Computed values

compound; case; method; remark; result
outward diffusion of O at the stepped Ir(211) surface; the most weakly bound atom of an adsorbed layer of 15.1 O atoms/nm² (11 per cell), with the others left on the surface, from its most stable site 2.15 to 4.3 Å deep to that up to 2.15 Å deep; BEEF-vdW + harmonic transition-state theory on rescaled rev-vdW-DF2 geometries and vibrations; not checked against measurements; "lg(k/s⁻¹) at 200 °C -2.9; lg(k/s⁻¹) at 300 °C 0.0; lg(k/s⁻¹) at 400 °C 2.0"
B in-diffusion at Ru(10-15) (stepped surface); 1.0 B atoms/nm², from its most stable site on the surface to that up to 2.15 Å deep; rev-vdW-DF2 + harmonic transition-state theory; "not checked against measurements; the highest saddle may be that of a move along the surface; the saddle leads to a state with a displaced host atom"; "lg(k/s⁻¹) at 200 °C -6.0; lg(k/s⁻¹) at 300 °C -2.7; lg(k/s⁻¹) at 400 °C -0.3"
amorphous In2O3; reaction In-O + NH3 → In-NH2 + H-O of one molecule with one In-O bond, at one 2.1 Å bond picked for a low transition state, with the attacked In bonded to 5 O, and the leaving O to 4 In at angles of 109°, 122° and 123° to the bond; transition-state theory on r2SCAN+rVV10; "not checked against measurements; a learned potential made the glass; other bonds change too; the search is unsure in glasses with a metal; includes the molecule's move from another atom, where it may react more easily; leaves out any barrier to the bond's final parting; no tunnelling or back reaction"; "decadic logarithm of the rate coefficient in s⁻¹ for a molecule in the site neighbouring the bond at 400 °C 12.5; decadic logarithm of the rate coefficient in s⁻¹ for a molecule in the site neighbouring the bond at 900 °C 12.8"
outward diffusion of F at the Co/Si-terminated CoSi(100) surface; the most weakly bound atom of an adsorbed layer of 5.1 F atoms/nm² (4 per cell), with the others left on the surface, from its most stable site up to 2.15 Å deep to that on the surface; rev-vdW-DF2 + harmonic transition-state theory; "not checked against measurements; the saddle leads to a state with another adatom moved"; "lg(k/s⁻¹) at 200 °C 12.3; lg(k/s⁻¹) at 300 °C 12.4; lg(k/s⁻¹) at 400 °C 12.5"
inward S diffusion step at the Ti5Si3(0001) surface terminated by Si and Ti; 2.1 S atoms/nm², from its most stable site up to 2.15 Å deep to that 2.15 to 4.3 Å deep; RPBE + harmonic transition-state theory on rescaled rev-vdW-DF2 geometries and vibrations; not checked against measurements; "lg(k/s⁻¹) at 200 °C -24.0; lg(k/s⁻¹) at 300 °C -17.6; lg(k/s⁻¹) at 400 °C -13.0"
amorphous HfSiO4 network; reaction Hf-O + CH3OH → Hf-OCH3 + H-O of one molecule with one Hf-O bond, at one 1.98 Å bond picked for a low transition state, with the attacked Hf bonded to 6 O, and the leaving O to 1 Si and 1 Hf at an angle of 142° to the bond; transition-state theory on r2SCAN+rVV10; "not checked against measurements; a learned potential made the glass; other bonds change too; may be several orders of magnitude too high; the search is unsure in glasses with a metal; the attacked bond doesn't fully break; a higher saddle may lie on the way; no tunnelling or back reaction"; "decadic logarithm of the rate coefficient in s⁻¹ for a molecule in the site neighbouring the bond at 25 °C 8.3; log10 of the number of reactions per bond per second at 25 °C when equilibrated with the gas at 1 bar 8.3"
a-SiO_x with x = 1.5 (simulation cell: Si44O66); reaction Si-Si + HCl → Si-Cl + H-Si of one molecule with one Si-Si bond, at one 2.33 Å bond picked as typical, with the attacked Si bonded to 3 O and 1 Si, and the leaving Si to 1 O and 3 Si at angles of 104°, 108° and 114° to the bond; transition-state theory on r2SCAN+rVV10; "not checked against measurements; the glass is a bond-switching model; other bonds change too; may be several orders of magnitude too high; no tunnelling or back reaction"; "decadic logarithm of the rate coefficient in s⁻¹ for a molecule in the site neighbouring the bond at 25 °C -17.5; log10 of the number of reactions per bond per second at 25 °C when equilibrated with the gas at 1 bar -20.9"
penetration of atomic fluorine into the silicon-terminated (112) surface of tetragonal-phase MoSi2; the most weakly bound atom of an adsorbed layer of 9.7 F atoms/nm² (8 per cell), with the others left on the surface, from its most stable site on the surface to that up to 2.15 Å deep; BEEF-vdW + harmonic transition-state theory on rescaled rev-vdW-DF2 geometries and vibrations; "not checked against measurements; a whole plane shifted sideways, so it may depend on the slab's size; a lower route may have been missed; rough, as the saddle is mainly a motion of other atoms"; "lg(k/s⁻¹) at 200 °C -51.1; lg(k/s⁻¹) at 300 °C -40.0; lg(k/s⁻¹) at 400 °C -32.1"
amorphous SiOCN with 11% H (modelled as Si40O40N18C10H14); reaction Si-O + H2S → Si-SH + H-O of one molecule with one Si-O bond, at one 1.63 Å bond picked for a low transition state, with the attacked Si bonded to 4 O, and the leaving O to 2 Si at an angle of 156° to the bond; transition-state theory on r2SCAN+rVV10; "not checked against measurements; the glass is a bond-switching model; may be several orders of magnitude too high; no tunnelling or back reaction"; "decadic logarithm of the rate coefficient in s⁻¹ for a molecule in the site neighbouring the bond at 25 °C -15.3; log10 of the number of reactions per bond per second at 25 °C when equilibrated with the gas at 1 bar -15.3"
inward diffusion of S at the Al-terminated Al3Ti(110) surface; 1.4 S atoms/nm², from its most stable site on the surface to that 2.15 to 5 Å deep; RPBE + harmonic transition-state theory on rescaled rev-vdW-DF2 geometries and vibrations; "not checked against measurements; the saddle leads to a state with a displaced host atom"; "lg(k/s⁻¹) at 200 °C -38.7; lg(k/s⁻¹) at 300 °C -29.8; lg(k/s⁻¹) at 400 °C -23.5"
out-diffusion of N toward the ferromagnetic Ni(111) surface; 2.1 N atoms/nm², from its most stable site up to 2.15 Å deep to that on the surface; BEEF-vdW + harmonic transition-state theory on rescaled rev-vdW-DF2 geometries and vibrations; the same calculation in rev-vdW-DF2 missed its lab check; "lg(k/s⁻¹) at 200 °C 8.2; lg(k/s⁻¹) at 300 °C 9.1; lg(k/s⁻¹) at 400 °C 9.7"
outward diffusion of O at the Si-terminated C49-TiSi2(021) surface; axes a < c < b, the most weakly bound atom of an adsorbed layer of 4.9 O atoms/nm² (4 per cell), with the others left on the surface, from its most stable site 2.37 to 4.73 Å deep to that up to 2.37 Å deep; BEEF-vdW + harmonic transition-state theory on rescaled rev-vdW-DF2 geometries and vibrations; "not checked against measurements; the real surface would probably be partly covered by its own adatoms"; "lg(k/s⁻¹) at 200 °C 6.9; lg(k/s⁻¹) at 300 °C 8.0; lg(k/s⁻¹) at 400 °C 8.7"
amorphous Al2SiO5 network; reaction Al-O + HCl → Al-Cl + H-O of one molecule with one Al-O bond, at one 1.75 Å bond picked as typical, with the attacked Al bonded to 4 O, and the leaving O to 1 Si and 2 Al at angles of 116° and 150° to the bond; transition-state theory on r2SCAN+rVV10; "not checked against measurements; a learned potential made the glass; the search is unsure in glasses with a metal; the attacked bond doesn't fully break; a higher saddle may lie on the way; no tunnelling or back reaction"; "decadic logarithm of the rate coefficient in s⁻¹ for a molecule in the site neighbouring the bond at 400 °C 9.3; log10 of the number of reactions per bond per second at 400 °C when equilibrated with the gas at 1 bar -26.4; decadic logarithm of the rate coefficient in s⁻¹ for a molecule in the site neighbouring the bond at 900 °C 11.0; log10 of the number of reactions per bond per second at 900 °C when equilibrated with the gas at 1 bar -13.1"
inward F diffusion step at the NiSi(111) surface terminated by Ni and Si; axes b < a < c, the most weakly bound atom of an adsorbed layer of 5.2 F atoms/nm² (4 per cell), with the others left on the surface, from its most stable site on the surface to that up to 2.15 Å deep; RPBE + harmonic transition-state theory on rescaled rev-vdW-DF2 geometries and vibrations; "not checked against measurements; a whole plane shifted sideways, so it may depend on the slab's size; the saddle leads to a state with another adatom moved"; "lg(k/s⁻¹) at 200 °C -32.8; lg(k/s⁻¹) at 300 °C -24.9; lg(k/s⁻¹) at 400 °C -19.4"
outward migration of atomic sulfur at the silicon-terminated (011) surface of IrSi; axes b < a < c, 1.3 S atoms/nm², from its most stable site up to 2.15 Å deep to that on the surface; BEEF-vdW + harmonic transition-state theory on rescaled rev-vdW-DF2 geometries and vibrations; "not checked against measurements; metastable, as a structure with a displaced host atom lies over 1 eV lower; a whole plane shifted sideways, so it may depend on the slab's size; a lower route may have been missed; the saddle leads to a state with a displaced host atom"; "lg(k/s⁻¹) at 200 °C 9.1; lg(k/s⁻¹) at 300 °C 9.8; lg(k/s⁻¹) at 400 °C 10.3"
amorphous Ta2O5 network; reaction Ta-O + H2S → Ta-SH + H-O of one molecule with one Ta-O bond, at one 2.01 Å bond picked for a low transition state, with the attacked Ta bonded to 5 O, and the leaving O to 3 Ta at angles of 100° and 141° to the bond; transition-state theory on r2SCAN+rVV10; "not checked against measurements; a learned potential made the glass; the search is unsure in glasses with a metal; rough, as the saddle's unstable mode wasn't resolved; the attacked bond doesn't fully break; the product is barely a minimum; no tunnelling or back reaction"; "decadic logarithm of the rate coefficient in s⁻¹ for a molecule in the site neighbouring the bond at 400 °C 7.2; log10 of the number of reactions per bond per second at 400 °C when equilibrated with the gas at 1 bar -1.5; decadic logarithm of the rate coefficient in s⁻¹ for a molecule in the site neighbouring the bond at 900 °C 9.5; log10 of the number of reactions per bond per second at 900 °C when equilibrated with the gas at 1 bar 1.1"
outward O diffusion at Pt(111); the most weakly bound atom of an adsorbed layer of 4.2 O atoms/nm² (2 per cell), with the others left on the surface, from its most stable site up to 2.15 Å deep to that on the surface; RPBE + harmonic transition-state theory on rescaled rev-vdW-DF2 geometries and vibrations; not checked against measurements; "lg(k/s⁻¹) at 200 °C 12.0; lg(k/s⁻¹) at 300 °C 12.2; lg(k/s⁻¹) at 400 °C 12.3"
amorphous CaMgSi2O6 network; reaction Si-O + HF → Si-F + H-O of one molecule with one Si-O bond, at one 1.65 Å bond picked as typical, with the attacked Si bonded to 4 O, and the leaving O to 2 Si at an angle of 121° to the bond; transition-state theory on r2SCAN+rVV10; "not checked against measurements; a learned potential made the glass; other bonds change too; the search is unsure in glasses with a metal; includes the molecule's move from another atom, where it may react more easily; rough, as the saddle's unstable mode wasn't resolved; no tunnelling or back reaction"; "decadic logarithm of the rate coefficient in s⁻¹ for a molecule in the site neighbouring the bond at 400 °C -1.0; decadic logarithm of the rate coefficient in s⁻¹ for a molecule in the site neighbouring the bond at 900 °C 4.9"
outward N diffusion at Mo(100); the most weakly bound atom of an adsorbed layer of 5.0 N atoms/nm² (4 per cell), with the others left on the surface, from its most stable site up to 2.15 Å deep to that on the surface; r2SCAN+rVV10 + harmonic transition-state theory on rescaled rev-vdW-DF2 geometries and vibrations; not checked against measurements; "lg(k/s⁻¹) at 200 °C 11.7; lg(k/s⁻¹) at 300 °C 11.9; lg(k/s⁻¹) at 400 °C 12.1"
outward migration of atomic fluorine at the scandium-terminated (010) surface of ScSi; axes c < a < b, the most weakly bound atom of an adsorbed layer of 5.2 F atoms/nm² (3 per cell), with the others left on the surface, from its most stable site up to 2.15 Å deep to that on the surface; BEEF-vdW + harmonic transition-state theory on rescaled rev-vdW-DF2 geometries and vibrations; "not checked against measurements; a lower route may have been missed; the saddle leads to a state with another adatom moved"; "lg(k/s⁻¹) at 200 °C 11.5; lg(k/s⁻¹) at 300 °C 11.7; lg(k/s⁻¹) at 400 °C 11.9"
O diffusion into the Si-terminated Mo3Si(110) surface; the most weakly bound atom of an adsorbed layer of 10.3 O atoms/nm² (7 per cell), with the others left on the surface, from its most stable site on the surface to that up to 2.15 Å deep; rev-vdW-DF2 + harmonic transition-state theory; not checked against measurements; "lg(k/s⁻¹) at 200 °C -8.7; lg(k/s⁻¹) at 300 °C -4.9; lg(k/s⁻¹) at 400 °C -2.3"
outward hopping of H atoms at the Al-terminated (001) facet of θ-CuAl2; 1.4 H atoms/nm², from its most stable site up to 2.15 Å deep to that on the surface, no tunneling; r2SCAN+rVV10 + harmonic transition-state theory on rescaled rev-vdW-DF2 geometries and vibrations; not checked against measurements; "lg(k/s⁻¹) at 200 °C 8.8; lg(k/s⁻¹) at 300 °C 9.6; lg(k/s⁻¹) at 400 °C 10.2"
amorphous TiSi2O6; reaction Ti-O + NH3 → Ti-NH2 + H-O of one molecule with one Ti-O bond, at one 1.79 Å bond picked as typical, with the attacked Ti bonded to 4 O, and the leaving O to 1 Si and 1 Ti at an angle of 129° to the bond; transition-state theory on r2SCAN+rVV10; "not checked against measurements; a learned potential made the glass; other bonds change too; may be several orders of magnitude too high; the search is unsure in glasses with a metal; includes the molecule's move from another atom, where it may react more easily; the attacked bond doesn't fully break; no tunnelling or back reaction"; decadic logarithm of the rate coefficient in s⁻¹ for a molecule in the site neighbouring the bond at 25 °C -21.7
outward diffusion of N at the Al-terminated Al3Ta(110) surface; the most weakly bound atom of an adsorbed layer of 4.3 N atoms/nm² (3 per cell), with the others left on the surface, from its most stable site up to 2.15 Å deep to that on the surface; rev-vdW-DF2 + harmonic transition-state theory; not checked against measurements; "lg(k/s⁻¹) at 200 °C 2.2; lg(k/s⁻¹) at 300 °C 4.1; lg(k/s⁻¹) at 400 °C 5.4"